According to DFT (r2SCAN), neutral v_{Ga} (site 1 of 2) in YSc₂Ga₃N₆ [C2/m] (periodic cell with 36 atoms) (remark: doubtful: the moment doesn't fit the electron count, so bands are partly filled on this k-mesh) has a calculated widest gap in the density of states around EF of 1.666 eV and a calculated HOMO-LUMO energy gap ΔEHL of 0.000 eV.